Computed values

r²SCAN predicts that the Al vacancy on Al/Cu-terminated D513 Cu2Al3(10-10) (most stable termination, unreconstructed) (remark: not checked against measurements; its lowest form is Cu vacancy plus Cu on Al's site; a lower form of the defect may exist; this ideal face wouldn't be stable in equilibrium) has an effective formation energy (against the bulk, stoichiometric crystal at 300 °C) of 0.43 eV.